DFT results

| formula | symmetry | method | remark | mixing energy relative to Cd5ZnS4Se2 and Cd5ZnTe4Se2 in the Cm structure [meV per atom] |
|---|---|---|---|---|
| Cd5ZnTe2S2Se2 | Cm, No. 8 | r²SCAN+SOC | doubtful: it includes the strain energy of another functional's geometry | 24.52 |